DFT results

formula  system  functional  minimum Hirshfeld spin population on any Cl atom  maximum Hirshfeld atomic spin population for Cl
gaseous Nb(SiH3)Cl4⁻  doublet, anion of: tetrachloro(silyl)niobium  ωB97X-D3(BJ)  0.01  0.08